Computed values

Crystal & Space group & Method & Result \\
\hline
Pd$_3$Pt$_2$Al & Cmmm & r2SCAN & stiffness coefficient c$_{11}$ 269 GPa; stiffness coefficient c$_{12}$ 188 GPa; stiffness coefficient c$_{13}$ 180 GPa; stiffness coefficient c$_{22}$ 269 GPa; stiffness coefficient c$_{23}$ 191 GPa; stiffness coefficient c$_{33}$ 257 GPa \\
BaSrIrSi & R3m & r2SCAN+rVV10 & stiffness coefficient c$_{11}$ 69.2 GPa; stiffness coefficient c$_{12}$ 38.8 GPa; stiffness coefficient c$_{13}$ 8.1 GPa; stiffness coefficient c$_{33}$ 43.9 GPa; stiffness coefficient c$_{44}$ 2.2 GPa; stiffness coefficient c$_{14}$ 1.3 GPa \\
C$_{28}$H$_{28}$CoN$_2$O$_{12}$ & P$\bar{1}$ & r2SCAN+rVV10 & stiffness coefficient c$_{45}$ 6.6 GPa; stiffness coefficient c$_{46}$ -9.2 GPa; stiffness coefficient c$_{56}$ -3.5 GPa \\
Cd$_4$Be$_3$Si$_3$O$_{12}$Se & P$\bar{4}$3n & r2SCAN & stiffness coefficient c$_{11}$ 171 GPa; stiffness coefficient c$_{12}$ 98.2 GPa; stiffness coefficient c$_{44}$ 49.9 GPa \\
Ca$_2$TaN$_3$ & Cmc2$_1$ & r2SCAN & stiffness coefficient c$_{44}$ 63.5 GPa; stiffness coefficient c$_{55}$ 44.8 GPa; stiffness coefficient c$_{66}$ 65.3 GPa \\
C$_{26}$H$_{32}$F$_2$S$_2$ & P$\bar{1}$ & r2SCAN+rVV10 & stiffness coefficient c$_{45}$ 1.7 GPa; stiffness coefficient c$_{46}$ -0.2 GPa; stiffness coefficient c$_{56}$ -2.3 GPa \\
antiperovskite Mn$_3$NiN & - & r2SCAN & stiffness coefficient c$_{11}$ 288 GPa; stiffness coefficient c$_{12}$ 61.9 GPa; stiffness coefficient c$_{44}$ 70.4 GPa \\
TaV$_4$Sb$_4$ & I4/m & r2SCAN & stiffness coefficient c$_{16}$ 14.2 GPa \\